| crystal | space group | system | experiment | theory | remark | result |
|---|---|---|---|---|---|---|
| Ag1 Mg2 Sr1(001) | No. 63 | slab thickness = 12.6 Å | - | mTASK | - | DOS near E_F (about ±0.2 eV) 0.467 states/eV per atom |
| ordered In₀.₇₅Ga₀.₂₅As | No. 221 | - | - | r2SCAN | - | DOS near E_F (about ±0.4 eV) 0.472 states/eV per atom |
| ordered Hf₀.₂₅Zr₀.₇₅O₂ | No. 21 | - | - | PBEsol | - | atomic volume 14.1 Å^3/atom |
| As1 In1 | - | - | band gap = 0.36 eV (zinc blende) | HSE06 | - | computed largest spacing between adjacent energy levels near the Fermi level 0.361 eV; computed energy gap between occupied and unoccupied states 0.361 eV |
| As1 Ga3 In1 N3(010) | No. 8 | slab thickness = 5.2 Å | - | HSE06 | - | EA 4.36 eV |
| Fe3 Ni5 Pt2 | No. 123 | nickel-site cobalt (Co_Ni) (site 2 of 3), 10% Co doping | - | SOGGA | - | DOS near E_F (about ±0.4 eV) 1.153 states/eV per atom; spin polarization around the Fermi energy -42.12 %; total spin magnetic moment of the cell 24.41 Bohr magnetons; largest local magnetic moment (spin contribution) 2.714 Bohr magnetons |
| In2 La6 N1 O1 | No. 225 | neutral carbon in an interstitial position (Cᵢ), 40-atom simulation cell, with respect to the elemental phases | - | PBEsol | - | formation enthalpy 1.12 eV |
| La4 Sn3 Y1(100) | No. 140 | slab thickness = 12.4 Å | - | PBEsol | - | E_vac − E_F 3.20 eV |
| In4 La1 Pd2 Y1(010) | No. 38 | slab thickness = 11.4 Å | - | PBEsol | - | E_vac − E_F 3.92 eV |
| Al9 Nb1 Ti1 W1 | No. 8 | niobium-site molybdenum (Mo_Nb), 1 out of 5 | - | PBEsol | - | DOS near E_F (about ±0.4 eV) 0.294 states/eV per atom |
| Ag1 Au4 Pt1 | No. 36 | neutral silver antisite on the platinum site (Ag_Pt), 36-atom simulation cell, with respect to the elemental phases | - | PET-OMAD-S (machine-learned potential) | - | formation enthalpy -0.18 eV |
| Fe2 O7 P2(010) | No. 12 | slab thickness = 4.0 Å | - | PBEsol | - | ionization energy 4.88 eV |
| Ir1 O4 Rb4 | No. 87 | - | - | r2SCAN | not the ground state; doubtful | hole effective mass m_h* harmonically averaged over directions 5.682 m_0 |
| Ti2NbRh3 | P4/mmm | (110) surface, 6.2 Å film | - | r2SCAN | - | DOS near E_F (about ±0.2 eV) 0.783 states/eV per atom |
| Cl6 Cs1 I1(112̄0) | No. 166 | slab thickness = 5.0 Å | - | PBEsol | - | computed minimum direct band gap 2.175 eV |
| In1 La1 Ni1 | No. 189 | - | - | GAM | doubtful: it includes the strain energy of another functional's geometry | ΔE_f -0.35 eV per atom |
| Co4 Ge6 Sr1 | No. 121 | - | - | SevenNet-0 (machine-learned potential) | - | incompressibility 108 GPa |
| Au1 Ni1 Rh1 Zn3 Zr3 | No. 143 | neutral gold antisite on the zirconium site (Au_Zr), 27-atom simulation cell, with respect to the elemental phases | - | MACE-MPA-0 (machine-learned potential) | - | formation enthalpy 1.34 eV |
| B1 Ca1 Pt3 | No. 99 | boron-site oxygen (O_B), 1 out of 8 | - | HSE06 | doubtful | substitutional energy 1.17 eV |
| NiGaO3 | - | (001) film, about 9 Å thick ({0001} on the underlying hexagonal axes), with In for the outermost Ga | - | SCAN+rVV10 | - | largest local magnetic moment (spin contribution) 1.533 Bohr magnetons |
| Co3 Ti5 | No. 193 | neutral missing cobalt atom (V_Co), supercell of 32 atoms | - | PBEsol | - | DOS near E_F (about ±0.4 eV) 1.202 states/eV per atom |
| Cu2 La1 P2(100) | No. 139 | slab thickness = 5.8 Å | - | LDA | - | DOS near E_F (about ±0.2 eV) 0.500 states/eV per atom |
| Br1 F1 Sn1 | No. 11 | fluorine-site chlorine (Cl_F), 1 out of 12 | - | rVV10 | - | substitutional energy 2.25 eV |
| Al2 In5 N1 P6 | No. 8 | - | - | HSE06 | doubtful: it includes the strain energy of another functional's geometry | ΔE_f -0.34 eV per atom |
| C2 Si1 V1 | No. 156 | silicon-site bismuth (Bi_Si) (site 2 of 3), 1 out of 12 | - | r2SCAN+D3(BJ)+SOC | - | DOS near E_F (about ±0.4 eV) 0.360 states/eV per atom |
| Pd1 Pt1 Sb2(101̄0) | No. 164 | slab thickness = 3.6 Å | - | v2-sregTM | - | DOS near E_F (about ±0.2 eV) 0.865 states/eV per atom |
| Nb1 Se4 V1 | No. 12 | - | - | rVV10 | - | calculated density 5.723 g/cm3; average distance from each atom to its closest neighbor 2.569 angstrom; a-axis lattice constant 26.48 angstrom; b lattice parameter 3.459 angstrom; unit cell dimension c 5.978 angstrom; conventional unit-cell parameter β 103.0 ° |
| Co8 Ta1 Ti3 | No. 115 | - | - | PBEsol | - | a-axis lattice constant 4.650 angstrom; unit cell dimension c 6.575 angstrom |
| Hf3 S3 Se2 Te1 | - | 2D form | - | r2SCAN | - | EA 4.83 eV |
| Ca1 Mn1 Ni1 P2(100) | No. 119 | slab thickness = 7.5 Å | - | LDA | - | specific surface energy 1.88 J/m² |
| Au1 Bi1 In1(112̄0) | No. 156 | slab thickness = 9.4 Å | - | PBEsol | doubtful | DOS near E_F (about ±0.2 eV) 0.410 states/eV per atom |
| Ag3 Co1 Cu4 | No. 160 | - | - | SevenNet-l3i5 (machine-learned potential) | - | polycrystalline shear modulus in the Voigt-Reuss-Hill approximation 35.85 GPa; isotropic Young's modulus in the Voigt–Reuss–Hill (VRH) scheme 98.55 GPa; elastic stiffness c11 206.2 GPa; elastic stiffness c12 120.1 GPa; elastic stiffness c13 83.96 GPa; elastic stiffness c33 194.3 GPa |